Calculated properties

CsF4Mn (space group P4/n) by r²SCAN+rVV10 => theoretical min. direct gap 1.52 eV
FeOs2As6 (space group Pnnm) by r2SCAN => theoretical min. direct gap 0.69 eV
Cl4RbY (space group P-1) by r²SCAN0 => theoretical min. direct gap 7.46 eV, theoretical density 2.65 g/cm^3
GePtSe (space group Pca2_1) by HSE06 => theoretical min. direct gap 1.48 eV
Ac2AlO6Ti (space group I4/mmm) by r²SCAN+U => theoretical min. direct gap 1.49 eV
KScSe4Sr2 (space group P2/c) by HSE06 => theoretical min. direct gap 2.60 eV
K4NiO4 (space group P4_2/nmc) by r2SCAN => theoretical min. direct gap 0.32 eV
BaGe2S5 (space group P31m) by HSE06 => theoretical min. direct gap 2.65 eV
MgCO3 (space group Pnma) by HSE06 => theoretical min. direct gap 6.77 eV
Cs2ThO3 (space group Cmc21) by HSE06 => theoretical min. direct gap 4.11 eV
BeF7MgSc (space group R3) by HSE06 => theoretical min. direct gap 9.37 eV, theoretical density 1.92 g/cm^3, signed distance to the hull of all other phases (positive above) 55 meV per atom
LiO3P (space group Pbcm) by HSE06 => theoretical min. direct gap 8.03 eV
Ag3As2K3 (space group R-3m) by PBE => theoretical min. direct gap 1.24 eV
MoO6RbTa (space group Ima2) by HSE06 => theoretical min. direct gap 4.21 eV
Cl9K3Zr2 (space group P6_3/m) by HSEsol => theoretical min. direct gap 1.78 eV, theoretical density 2.56 g/cm^3, signed distance to the hull of all other phases (positive above) 28 meV per atom
KNaSeF6 (space group P21/m) by HSE06 => theoretical min. direct gap 5.91 eV